Relaxed structures from a DFT study of the reaction As4(g) → As4* (adsorption of a growth species) on clean AlSb(110)

They can include metastable forms and reference structures, such as a clean host or a free molecule. Learned potentials proposed many of the starting structures, and made any amorphous part.

A slab (Al30H12Sb30), relaxed in r2SCAN+rVV10 with the first 24 atoms held:
72
Lattice="13.0637 0 0 0 12.3166 0 0 0 27.5" pbc="T T F"
H 2.177 3.626 6
H 6.532 3.626 6
H 10.886 3.626 6
H 2.177 9.784 6
H 6.532 9.784 6
H 10.886 9.784 6
H 0 0.912 6.114
H 4.355 0.912 6.114
H 8.709 0.912 6.114
H 0 7.071 6.114
H 4.355 7.071 6.114
H 8.709 7.071 6.114
Al 0 0 7.404
Al 4.355 0 7.404
Al 8.709 0 7.404
Sb 2.177 4.619 7.404
Sb 6.532 4.619 7.404
Sb 10.886 4.619 7.404
Al 0 6.158 7.404
Al 4.355 6.158 7.404
Al 8.709 6.158 7.404
Sb 2.177 10.777 7.404
Sb 6.532 10.777 7.404
Sb 10.886 10.777 7.404
Al 2.177 3.003 9.549
Al 6.532 3.003 9.549
Al 10.886 3.003 9.549
Al 2.177 9.161 9.549
Al 6.532 9.161 9.549
Al 10.886 9.161 9.549
Sb 0 1.465 9.605
Sb 4.355 1.465 9.605
Sb 8.709 1.465 9.605
Sb 0 7.623 9.605
Sb 4.354 7.623 9.605
Sb 8.709 7.623 9.605
Sb 2.177 4.521 11.759
Sb 6.532 4.521 11.759
Sb 10.887 4.521 11.759
Al 0 6.073 11.753
Al 4.355 6.073 11.753
Al 8.709 6.073 11.753
Sb 2.177 10.679 11.759
Sb 6.532 10.679 11.759
Sb 10.887 10.679 11.759
Al 0 12.231 11.753
Al 4.355 12.231 11.753
Al 8.709 12.231 11.753
Sb 0 1.488 13.918
Sb 4.355 1.487 13.918
Sb 8.709 1.487 13.918
Sb 0 7.646 13.918
Sb 4.355 7.646 13.918
Sb 8.709 7.646 13.918
Al 2.177 3.038 14.012
Al 6.532 3.038 14.012
Al 10.886 3.039 14.012
Al 2.177 9.197 14.012
Al 6.532 9.197 14.012
Al 10.886 9.197 14.012
Al 0 5.608 15.583
Al 4.355 5.608 15.583
Al 8.709 5.608 15.583
Al 0 11.766 15.583
Al 4.355 11.766 15.583
Al 8.709 11.766 15.583
Sb 2.177 4.333 16.363
Sb 6.532 4.333 16.363
Sb 10.886 4.333 16.364
Sb 2.177 10.492 16.363
Sb 6.532 10.491 16.363
Sb 10.886 10.491 16.364

A slab (Al30As4H12Sb30), relaxed in r2SCAN+rVV10 with the first 24 atoms held:
76
Lattice="13.0637 0 0 0 12.3166 0 0 0 27.5" pbc="T T F"
H 2.177 3.626 6
H 6.532 3.626 6
H 10.886 3.626 6
H 2.177 9.784 6
H 6.532 9.784 6
H 10.886 9.784 6
H 0 0.912 6.114
H 4.355 0.912 6.114
H 8.709 0.912 6.114
H 0 7.071 6.114
H 4.355 7.071 6.114
H 8.709 7.071 6.114
Al 0 0 7.404
Al 4.355 0 7.404
Al 8.709 0 7.404
Sb 2.177 4.619 7.404
Sb 6.532 4.619 7.404
Sb 10.886 4.619 7.404
Al 0 6.158 7.404
Al 4.355 6.158 7.404
Al 8.709 6.158 7.404
Sb 2.177 10.777 7.404
Sb 6.532 10.777 7.404
Sb 10.886 10.777 7.404
Al 2.182 3.004 9.546
Al 2.171 9.158 9.547
Al 6.533 9.156 9.545
Al 10.891 9.151 9.536
Sb 0.002 1.469 9.601
Sb 4.357 1.461 9.608
Sb 8.708 1.466 9.601
Al 6.531 3.007 9.552
Al 10.886 3.005 9.551
Sb 0 7.612 9.617
Sb 4.353 7.628 9.603
Sb 8.71 7.619 9.612
Sb 2.184 4.532 11.744
Sb 10.892 10.684 11.732
Al 0.008 12.233 11.744
Al 8.701 12.218 11.737
Sb 6.529 4.539 11.755
Sb 10.885 4.522 11.76
Al 0 6.067 11.777
Al 4.353 6.088 11.757
Al 8.715 6.081 11.773
Sb 2.175 10.668 11.764
Sb 6.531 10.662 11.763
Al 4.355 12.217 11.751
Sb 0.01 1.523 13.884
Sb 4.35 1.494 13.898
Sb 8.698 1.511 13.871
Sb 4.35 7.636 13.944
Al 10.929 9.171 13.947
Al 2.19 3.072 13.999
Al 6.519 3.055 14.001
Al 10.881 3.055 14.021
Sb 0.014 7.568 13.976
Sb 8.73 7.635 13.964
Al 2.152 9.167 14.009
Al 6.537 9.174 14.016
Al 8.588 11.827 15.546
Al 4.338 5.584 15.606
Al 8.725 5.569 15.62
Al 0.066 11.828 15.552
Al 4.355 11.789 15.569
Al 13.022 5.841 16.059
Sb 10.86 10.649 16.223
Sb 2.172 4.314 16.347
Sb 6.525 4.317 16.362
Sb 10.873 4.273 16.376
Sb 2.189 10.501 16.355
Sb 6.501 10.48 16.378
As 11.899 8.03 17.405
As 0.34 6.281 18.753
As 0.352 8.682 19.151
As 11.431 7.334 19.688

A slab (Al30As4H12Sb30), relaxed in r2SCAN+rVV10 with the first 24 atoms held:
76
Lattice="13.0637 0 0 0 12.3166 0 0 0 27.5" pbc="T T F"
H 2.177 3.626 6
H 6.532 3.626 6
H 10.886 3.626 6
H 2.177 9.784 6
H 6.532 9.784 6
H 10.886 9.784 6
H 0 0.912 6.114
H 4.355 0.912 6.114
H 8.709 0.912 6.114
H 0 7.071 6.114
H 4.355 7.071 6.114
H 8.709 7.071 6.114
Al 0 0 7.404
Al 4.355 0 7.404
Al 8.709 0 7.404
Sb 2.177 4.619 7.404
Sb 6.532 4.619 7.404
Sb 10.886 4.619 7.404
Al 0 6.158 7.404
Al 4.355 6.158 7.404
Al 8.709 6.158 7.404
Sb 2.177 10.777 7.404
Sb 6.532 10.777 7.404
Sb 10.886 10.777 7.404
Al 2.176 3.003 9.548
Al 6.532 3.003 9.548
Al 2.18 9.157 9.545
Al 6.529 9.157 9.545
Al 10.886 9.159 9.548
Sb 4.354 1.466 9.603
Sb 8.71 1.464 9.606
Sb 13.061 1.464 9.605
Al 10.886 3.006 9.551
Sb -0.001 7.623 9.607
Sb 4.354 7.617 9.611
Sb 8.709 7.624 9.607
Al 4.354 12.222 11.742
Al 8.711 12.221 11.747
Al 13.06 12.222 11.747
Sb 2.176 4.53 11.75
Sb 6.531 4.53 11.75
Sb 10.886 4.534 11.756
Al 0.001 6.082 11.762
Al 4.353 6.076 11.768
Al 8.706 6.082 11.762
Sb 2.175 10.674 11.754
Sb 6.532 10.673 11.754
Sb 10.886 10.665 11.766
Sb -0.001 1.496 13.897
Sb 4.354 1.499 13.889
Sb 8.709 1.495 13.897
Sb 0.01 7.636 13.949
Sb 4.354 7.621 13.939
Sb 8.697 7.635 13.948
Al 2.179 3.046 13.992
Al 6.53 3.045 13.991
Al 10.886 3.041 13.996
Al 2.194 9.191 14.005
Al 6.514 9.19 14.005
Al 10.885 9.178 14.022
Al 0.014 5.573 15.596
Al 8.694 5.572 15.595
Al 4.354 11.797 15.562
Al 8.726 11.786 15.564
Al 13.043 11.788 15.563
Al 4.355 5.827 15.895
Sb 2.17 10.536 16.334
Sb 6.536 10.533 16.335
Sb 2.194 4.293 16.354
Sb 6.514 4.292 16.353
Sb 10.886 4.31 16.357
Sb 10.885 10.498 16.365
As 3.105 7.293 18.105
As 5.605 7.276 18.12
As 4.356 8.73 19.599
As 4.337 6.29 19.944

A slab (Al30As4H12Sb30), relaxed in r2SCAN+rVV10 with the first 24 atoms held:
76
Lattice="13.0637 0 0 0 12.3166 0 0 0 27.5" pbc="T T F"
H 2.177 3.626 6
H 6.532 3.626 6
H 10.886 3.626 6
H 2.177 9.784 6
H 6.532 9.784 6
H 10.886 9.784 6
H 0 0.912 6.114
H 4.355 0.912 6.114
H 8.709 0.912 6.114
H 0 7.071 6.114
H 4.355 7.071 6.114
H 8.709 7.071 6.114
Al 0 0 7.404
Al 4.355 0 7.404
Al 8.709 0 7.404
Sb 2.177 4.619 7.404
Sb 6.532 4.619 7.404
Sb 10.886 4.619 7.404
Al 0 6.158 7.404
Al 4.355 6.158 7.404
Al 8.709 6.158 7.404
Sb 2.177 10.777 7.404
Sb 6.532 10.777 7.404
Sb 10.886 10.777 7.404
Al 2.173 3.003 9.546
Al 2.184 9.157 9.547
Al 6.528 9.151 9.536
Al 10.886 9.156 9.545
Sb 4.353 1.469 9.601
Sb 8.711 1.467 9.602
Sb 13.062 1.46 9.608
Al 6.533 3.006 9.552
Al 10.888 3.007 9.552
Sb 0.002 7.628 9.603
Sb 4.355 7.612 9.618
Sb 8.709 7.62 9.612
Sb 2.171 4.532 11.744
Sb 6.528 10.684 11.732
Al 4.348 12.233 11.744
Al 8.719 12.218 11.737
Sb 6.534 4.522 11.761
Sb 10.89 4.539 11.754
Al 0.002 6.088 11.756
Al 4.355 6.067 11.777
Al 8.705 6.081 11.772
Sb 2.182 10.668 11.764
Sb 10.889 10.662 11.763
Al 0.001 12.217 11.751
Sb 0.005 1.494 13.898
Sb 4.346 1.524 13.885
Sb 8.721 1.512 13.87
Sb 0.004 7.636 13.943
Al 6.489 9.171 13.945
Al 2.165 3.072 13.999
Al 6.538 3.056 14.022
Al 10.9 3.055 14.001
Sb 4.34 7.569 13.977
Sb 8.689 7.634 13.964
Al 2.202 9.168 14.008
Al 10.881 9.173 14.015
Al 8.835 11.829 15.546
Al 0.018 5.584 15.606
Al 8.695 5.569 15.62
Al 0.001 11.789 15.568
Al 4.288 11.828 15.553
Al 4.397 5.846 16.061
Sb 6.561 10.653 16.222
Sb 2.185 4.314 16.347
Sb 6.545 4.275 16.376
Sb 10.895 4.316 16.363
Sb 2.166 10.5 16.355
Sb 10.919 10.479 16.377
As 5.533 8.039 17.397
As 4.022 6.29 18.748
As 4.023 8.69 19.151
As 6.004 7.331 19.676
